DFT results

* α-cristobalite SiO2(101) with 4.9 Q³ silanols/nm², O atom (in a molecule with no bond to the surface; bonded to C; accepting 2 H bonds from O) of intact adsorbed MeCHO, coverage 0.61 per nm²: r2SCAN ΔSCF on r2SCAN+rVV10 geometries (remark: not checked against measurements; at best metastable, as a reacted form is lower) initial-state part of the O 1s shift (relative to O bonded to C in gaseous MeCHO) 1.50 eV
* monoclinic CuAl in C2/m, V_Cu center, cell with β = 125°: PBEsol + transition-state theory with r2SCAN vibrations (remark: the same calculation in r2SCAN missed its lab check on diffusion in compounds) log10 D_d ∥ a (defect diffusivity in cm²/s, T = 300 °C) -12.2
* zinc-blende GaP in F-43m, In on Ga's site, in its lowest form at each charge: r²SCAN (remark: not checked against measurements) V_rel (q = 0) 10.0 Å^3, formation energy sensitivity to equibiaxial tensile strain in the (001) plane for the defect with charge 0, ∂E_form/∂ε -63 meV/%, strain derivative of the defect formation energy under uniaxial tension along [110], charge state 0 -31 meV/%
* Mo(110) with adsorbed MoO: r2SCAN+rVV10//rev-vdW-DF2 (remark: the same calculation in rev-vdW-DF2 missed its lab check) formation energy relative to Mo(s), H2O(g) and H2(g) -0.28 eV
* an isolated pair of neutral O and Y atoms, lowest electronic state found, the interaction energy over the bare nuclei's repulsion: scalar-relativistic r2SCAN (remark: not checked against measurements) screening function χ at an internuclear separation of 0.15 Å 0.344, screening function χ at an internuclear separation of 0.2 Å 0.269, screening function χ at an internuclear separation of 0.25 Å 0.215, screening function χ at an internuclear separation of 0.3 Å 0.170, screening function χ at an internuclear separation of 0.35 Å 0.135, screening function χ at an internuclear separation of 0.4 Å 0.108
* conversion of HF and In(OH)2(NH2)(H2O) to NH3 and InF(OH)2(H2O) in an aqueous medium, undissociated molecules at 1 mol/L in pure water, no explicit solvent: ωB97M-V/C-PCM//B3LYP-D4 (remark: checked against only a few measurements) ΔG at 25 °C -4.4 kJ/mol
* an isolated pair of neutral Cl and Cd atoms, lowest electronic state found, classical scattering by the repulsive part of the potential, Cl striking Cd at rest, by laboratory energy: scalar-relativistic r2SCAN (remark: not checked against measurements; the basis may hold a barely bound electron too tightly) nuclear stopping cross-section ε_n at an incident energy of 3946 eV 915 eV Å²
* rhombohedral indium gallium zinc oxide in R3m, Cr_Ga center, ordered model, charge +1, 2 unpaired electrons: PBEsol Cr self-force constant along the softest principal axis 14.8 eV/Å², Cr self-force constant in the principal direction of intermediate stiffness 37.1 eV/Å², on-site IFC of Cr (stiffest axis) 37.1 eV/Å²
* dissociative electron ionisation of an isolated BrNO molecule giving neutral NO, Br⁺ and 2 outgoing electrons: ωB97M-V//ωB97X-D3(BJ) (remark: not checked against measurements) reaction threshold energy from thermochemistry at 0 K 12.69 eV
* the gas-phase reaction GaCl2(iPr-amd) → GaCl2 + iPr-amd, iPr-amd: N,N'-diisopropylacetamidinato: a collision-limit estimate on r2SCAN-D4//PBE0-D3(BJ) (remark: not checked against measurements) log10 of the upper-bound first-order rate constant (s⁻¹) in the high-pressure limit at 200 °C -22.8, log10 of the upper-bound first-order rate constant (s⁻¹) in the high-pressure limit at 300 °C -15.2, log10 of the upper-bound first-order rate constant (s⁻¹) in the high-pressure limit at 400 °C -9.8
* Σ25 (430)[001] symmetric tilt grain boundary in fcc Rh: r²SCAN nearest-neighbour Rh–Rh spacing (minimum) 2.39 Å
* AlCl3 adsorbed on Al/Ni-terminated NiAl(110): detailed balance with unit sticking on optB88-vdW//rev-vdW-DF2 (remark: the same calculation in rev-vdW-DF2 missed its lab check on binding energies) common logarithm of the desorption rate coefficient k_des in s⁻¹ at 200 °C -1.4, common logarithm of the desorption rate coefficient k_des in s⁻¹ at 300 °C 1.6, common logarithm of the desorption rate coefficient k_des in s⁻¹ at 400 °C 3.7
* cubic copper in Fm-3m, substitutional Ar on the Cu site at the 1/2⟨110⟩ edge dislocation, Burgers vector 1/2⟨110⟩, line along ⟨112⟩, glide plane (111), one defect per 8.7 Å of line: r2SCAN on PBEsol geometries (remark: this method missed its lab check) defect–dislocation interaction energy, with attraction counted as positive 0.87 eV
* H-covered AlN(0001)-2×2 with N adatoms, neutral Y atom on Al's site, 1.00 nm² cell: rev-vdW-DF2//r2SCAN+rVV10 (remark: r2SCAN+rVV10 missed its lab check) segregation energy from the fifth atomic layer to the top atomic layer (a covered site) (negative if favourable) -0.10 eV, segregation energy from the fifth atomic layer to the top atomic layer (a site that bears an adatom) (negative if favourable) -2.09 eV, segregation energy from the fifth atomic layer to the third atomic layer (negative if favourable) -1.76 eV
* hydroxylated (0001) surface of α-Al2O3 at a bridging OH coverage of 15.3 nm⁻², band of the bend of OH bonded to two Al (the 3rd highest in wavenumber of 3 such; one mode per cell) at the reacting site after the step O-H* + MoF6 → O-MoF5* + HF, 1.4 nm² cell: rev-vdW-DF2 (remark: not checked against measurements; the product may have lower forms) infrared band strength per cell for out-of-plane polarisation 5.9 km/mol
* reactant complex of the gas-phase reaction Mo(N(CH3)2)4 + HOSiH2OSiH2OH → Mo(OSiH2OSiH2OH)(N(CH3)2)3 + HN(CH3)2, singlet; second reactant: a molecular model of a pair of neighbouring silanols; surface modeled: silica: r2SCAN-D4//ωB97X-D3(BJ) (remark: not checked against measurements) H_rel (298 K, separated reactants as zero) -63.5 kJ/mol